Calculated properties

## Na8Mo2N4S3O [P1]
PBEsol results
remark: doubtful: the cell and its end members may not have kept one structure
excess enthalpy over a mechanical mixture of P-1 Na₄MoN₂O₂ and P-1 Na₄MoN₂S₂: 8.506 meV per atom